Bi2SnRh7Te2 in C2/m
functional: r2SCAN meta-GGA
Fermi-level DOS projected onto Rh 4d orbitals (per eV per Rh atom): 0.62
Fermi-level DOS projected onto Sn 5s orbitals (per eV per Sn atom): 0.078
Fermi-level DOS projected onto Sn 5p orbitals (per eV per Sn atom): 0.12
Fermi-level DOS projected onto Bi 6s orbitals (per eV per Bi atom): 0.053
Fermi-level DOS projected onto Bi 6p orbitals (per eV per Bi atom): 0.38
Fermi-level DOS projected onto Te 5s orbitals (per eV per Te atom): 0.020

V3ZrB4 in Pmm2
functional: r2SCAN meta-GGA
Fermi-level DOS projected onto Zr 4d orbitals (per eV per Zr atom): 0.36
Fermi-level DOS projected onto V 3d orbitals (per eV per V atom): 0.61
Fermi-level DOS projected onto B 2p orbitals (per eV per B atom): 0.044

In5Ba5O12 in P-1
functional: r2SCAN meta-GGA
Fermi-level DOS projected onto Ba 5d orbitals (per eV per Ba atom): 0.037
Fermi-level DOS projected onto In 5s orbitals (per eV per In atom): 0.078
Fermi-level DOS projected onto In 5p orbitals (per eV per In atom): 0.053
Fermi-level DOS projected onto O 2p orbitals (per eV per O atom): 0.041

Pt2FeZr5 in Pbam
functional: r2SCAN meta-GGA
Fermi-level DOS projected onto Zr 4d orbitals (per eV per Zr atom): 1.10
Fermi-level DOS projected onto Fe 3d orbitals (per eV per Fe atom): 0.29
Fermi-level DOS projected onto Pt 5d orbitals (per eV per Pt atom): 0.23

Fe4MgSc in F-43m
functional: r2SCAN meta-GGA
Fermi-level DOS projected onto Sc 3d orbitals (per eV per Sc atom): 0.45
Fermi-level DOS projected onto Fe 3d orbitals (per eV per Fe atom): 0.67

Al2IrNiMn4 in P-4m2
functional: r2SCAN meta-GGA
Fermi-level DOS projected onto Mn 3d orbitals (per eV per Mn atom): 0.45
Fermi-level DOS projected onto Ni 3d orbitals (per eV per Ni atom): 0.44
Fermi-level DOS projected onto Ir 5d orbitals (per eV per Ir atom): 0.34
Fermi-level DOS projected onto Al 3p orbitals (per eV per Al atom): 0.24

Bi3S4 in R-3m
functional: r2SCAN+rVV10
Fermi-level DOS projected onto Bi 6s orbitals (per eV per Bi atom): 0.010
Fermi-level DOS projected onto Bi 6p orbitals (per eV per Bi atom): 0.49
Fermi-level DOS projected onto S 3p orbitals (per eV per S atom): 0.11

Fe3Hf2Si in P6_3/mmc
functional: r2SCAN meta-GGA
Fermi-level DOS projected onto Hf 5d orbitals (per eV per Hf atom): 0.37
Fermi-level DOS projected onto Fe 3d orbitals (per eV per Fe atom): 0.32
Fermi-level DOS projected onto Si 3p orbitals (per eV per Si atom): 0.15

Zr6Co2Zn in Immm
functional: r2SCAN meta-GGA
Fermi-level DOS projected onto Zr 4d orbitals (per eV per Zr atom): 1.08
Fermi-level DOS projected onto Co 3d orbitals (per eV per Co atom): 0.58
Fermi-level DOS projected onto Zn 3d orbitals (per eV per Zn atom): 0.022

Pt5CoSb in P4/mmm
functional: r2SCAN meta-GGA
Fermi-level DOS projected onto Co 3d orbitals (per eV per Co atom): 0.45
Fermi-level DOS projected onto Pt 5d orbitals (per eV per Pt atom): 0.41
Fermi-level DOS projected onto Sb 5s orbitals (per eV per Sb atom): 0.036
Fermi-level DOS projected onto Sb 5p orbitals (per eV per Sb atom): 0.25

PuTbPBr2 in P3m1
functional: r2SCAN+rVV10
Fermi-level DOS projected onto Tb 5d orbitals (per eV per Tb atom): 0.37
Fermi-level DOS projected onto Pu 6d orbitals (per eV per Pu atom): 0.26
Fermi-level DOS projected onto Pu 5f orbitals (per eV per Pu atom): 0.92
Fermi-level DOS projected onto P 3p orbitals (per eV per P atom): 0.020
Fermi-level DOS projected onto Br 4p orbitals (per eV per Br atom): 0.025

InZn8Mg3 in P3m1
functional: r2SCAN meta-GGA
Fermi-level DOS projected onto Zn 3d orbitals (per eV per Zn atom): 0.008
Fermi-level DOS projected onto In 5s orbitals (per eV per In atom): 0.15
Fermi-level DOS projected onto In 5p orbitals (per eV per In atom): 0.28

YRh2Al10 in Cmcm
functional: r2SCAN meta-GGA
Fermi-level DOS projected onto Y 4d orbitals (per eV per Y atom): 0.68
Fermi-level DOS projected onto Rh 4d orbitals (per eV per Rh atom): 0.24
Fermi-level DOS projected onto Al 3p orbitals (per eV per Al atom): 0.18

Co3Al in Fm-3m
functional: r2SCAN meta-GGA
Fermi-level DOS projected onto Co 3d orbitals (per eV per Co atom): 0.81
Fermi-level DOS projected onto Al 3p orbitals (per eV per Al atom): 0.23

PdNdSb in P6_3/mmc
functional: r2SCAN meta-GGA
Fermi-level DOS projected onto Nd 5d orbitals (per eV per Nd atom): 0.70
Fermi-level DOS projected onto Pd 4d orbitals (per eV per Pd atom): 0.098
Fermi-level DOS projected onto Sb 5s orbitals (per eV per Sb atom): 0.006
Fermi-level DOS projected onto Sb 5p orbitals (per eV per Sb atom): 0.069

TaCrP in Pnma
functional: r2SCAN meta-GGA
Fermi-level DOS projected onto Ta 5d orbitals (per eV per Ta atom): 0.40
Fermi-level DOS projected onto Cr 3d orbitals (per eV per Cr atom): 0.61
Fermi-level DOS projected onto P 3p orbitals (per eV per P atom): 0.045

Hf4GeC2 in Cmcm
functional: r2SCAN meta-GGA
Fermi-level DOS projected onto Hf 5d orbitals (per eV per Hf atom): 0.46
Fermi-level DOS projected onto Ge 4s orbitals (per eV per Ge atom): 0.006
Fermi-level DOS projected onto Ge 4p orbitals (per eV per Ge atom): 0.19
Fermi-level DOS projected onto C 2p orbitals (per eV per C atom): 0.090

CoIrPt in I4mm
functional: r2SCAN meta-GGA
Fermi-level DOS projected onto Co 3d orbitals (per eV per Co atom): 1.08
Fermi-level DOS projected onto Ir 5d orbitals (per eV per Ir atom): 1.32
Fermi-level DOS projected onto Pt 5d orbitals (per eV per Pt atom): 0.68

Ir3PuB2 in P6/mmm
functional: r2SCAN meta-GGA
Fermi-level DOS projected onto Pu 6d orbitals (per eV per Pu atom): 0.12
Fermi-level DOS projected onto Pu 5f orbitals (per eV per Pu atom): 0.99
Fermi-level DOS projected onto Ir 5d orbitals (per eV per Ir atom): 0.20
Fermi-level DOS projected onto B 2p orbitals (per eV per B atom): 0.058

In2Hf4CN in P-3m1
functional: r2SCAN meta-GGA
Fermi-level DOS projected onto Hf 5d orbitals (per eV per Hf atom): 0.62
Fermi-level DOS projected onto In 5s orbitals (per eV per In atom): 0.019
Fermi-level DOS projected onto In 5p orbitals (per eV per In atom): 0.16
Fermi-level DOS projected onto C 2p orbitals (per eV per C atom): 0.036
Fermi-level DOS projected onto N 2p orbitals (per eV per N atom): 0.038

SrZnGaAl2 in I4mm
functional: r2SCAN meta-GGA
Fermi-level DOS projected onto Sr 4d orbitals (per eV per Sr atom): 0.32
Fermi-level DOS projected onto Zn 3d orbitals (per eV per Zn atom): 0.010
Fermi-level DOS projected onto Ga 4s orbitals (per eV per Ga atom): 0.007
Fermi-level DOS projected onto Ga 4p orbitals (per eV per Ga atom): 0.19
Fermi-level DOS projected onto Al 3p orbitals (per eV per Al atom): 0.21

SnIn3La2 in Pmm2
functional: r2SCAN meta-GGA
Fermi-level DOS projected onto La 5d orbitals (per eV per La atom): 0.77
Fermi-level DOS projected onto La 4f orbitals (per eV per La atom): 0.080
Fermi-level DOS projected onto In 5s orbitals (per eV per In atom): 0.032
Fermi-level DOS projected onto In 5p orbitals (per eV per In atom): 0.18
Fermi-level DOS projected onto Sn 5s orbitals (per eV per Sn atom): 0.028
Fermi-level DOS projected onto Sn 5p orbitals (per eV per Sn atom): 0.12

Y2MgGa in P4/mmm
functional: r2SCAN meta-GGA
Fermi-level DOS projected onto Y 4d orbitals (per eV per Y atom): 0.75
Fermi-level DOS projected onto Ga 4s orbitals (per eV per Ga atom): 0.012
Fermi-level DOS projected onto Ga 4p orbitals (per eV per Ga atom): 0.21

Sc2VCo3 in P63/mmc
functional: r2SCAN meta-GGA
Fermi-level DOS projected onto Sc 3d orbitals (per eV per Sc atom): 0.48
Fermi-level DOS projected onto V 3d orbitals (per eV per V atom): 1.03
Fermi-level DOS projected onto Co 3d orbitals (per eV per Co atom): 0.72

Zn4PdRh3 in I4/mmm
functional: r2SCAN meta-GGA
Fermi-level DOS projected onto Rh 4d orbitals (per eV per Rh atom): 0.66
Fermi-level DOS projected onto Pd 4d orbitals (per eV per Pd atom): 0.24
Fermi-level DOS projected onto Zn 3d orbitals (per eV per Zn atom): 0.013

Co3FeHf2 in R-3m
functional: r2SCAN meta-GGA
Fermi-level DOS projected onto Hf 5d orbitals (per eV per Hf atom): 0.53
Fermi-level DOS projected onto Fe 3d orbitals (per eV per Fe atom): 0.40
Fermi-level DOS projected onto Co 3d orbitals (per eV per Co atom): 0.59

V6Au2CN in P4/mmm
functional: r2SCAN meta-GGA
Fermi-level DOS projected onto V 3d orbitals (per eV per V atom): 0.61
Fermi-level DOS projected onto Au 5d orbitals (per eV per Au atom): 0.087
Fermi-level DOS projected onto C 2p orbitals (per eV per C atom): 0.042
Fermi-level DOS projected onto N 2p orbitals (per eV per N atom): 0.066

SnRhNb14 in Cmmm
functional: r2SCAN meta-GGA
Fermi-level DOS projected onto Nb 4d orbitals (per eV per Nb atom): 0.84
Fermi-level DOS projected onto Rh 4d orbitals (per eV per Rh atom): 0.74
Fermi-level DOS projected onto Sn 5s orbitals (per eV per Sn atom): 0.052
Fermi-level DOS projected onto Sn 5p orbitals (per eV per Sn atom): 0.34

Cu2TaHfSi4 in P4mm
functional: r2SCAN meta-GGA
Fermi-level DOS projected onto Hf 5d orbitals (per eV per Hf atom): 0.31
Fermi-level DOS projected onto Ta 5d orbitals (per eV per Ta atom): 0.31
Fermi-level DOS projected onto Cu 3d orbitals (per eV per Cu atom): 0.041
Fermi-level DOS projected onto Si 3p orbitals (per eV per Si atom): 0.10

AgCu4Pd3 in I4/mmm
functional: r2SCAN meta-GGA
Fermi-level DOS projected onto Pd 4d orbitals (per eV per Pd atom): 0.17
Fermi-level DOS projected onto Cu 3d orbitals (per eV per Cu atom): 0.12
Fermi-level DOS projected onto Ag 4d orbitals (per eV per Ag atom): 0.033

NaAuP in C2/m
functional: r2SCAN meta-GGA
Fermi-level DOS projected onto Au 5d orbitals (per eV per Au atom): 0.031
Fermi-level DOS projected onto P 3p orbitals (per eV per P atom): 0.043

Y2Pt3AlSi4 in P-4m2
functional: r2SCAN meta-GGA
Fermi-level DOS projected onto Y 4d orbitals (per eV per Y atom): 0.40
Fermi-level DOS projected onto Pt 5d orbitals (per eV per Pt atom): 0.15
Fermi-level DOS projected onto Al 3p orbitals (per eV per Al atom): 0.13
Fermi-level DOS projected onto Si 3p orbitals (per eV per Si atom): 0.19